Computed values

Pb2ZrTiO6 in R3m, Au on Pb's site, on the 3a site with 9 O neighbours at a mean 2.77 Å
functional: r²SCAN
remark: this charge state isn't settled
shortest Au–Zr bond length, q = -3: 3.06 Å
Δr(Au) from the lattice site, q = -3: 0.32 Å